Simulation summary

PBEsol ΔSCF on r2SCAN+rVV10 geometries gives a Cl atom (bonded to Mo; Cl-Mo 2.24 Å) of intact adsorbed MoOCl4 on SiO2 (amorphous, dried, strained and exposed Si, free OH: 1.4/nm²) (areal coverage of 0.69 per square nanometer) (remark: its lab check passed, but had no case like this; one small patch, and a learned potential made the glass; the surface is metastable, as it has a lower form; at best metastable, as a reacted form is lower; less sure, as electrons probably drifted into a level that the hole pulls down) a core-level Cl 2p3/2 binding energy (from the vacuum level of the adsorbate-free surface, calibrated to one measured line) of 205.96 eV.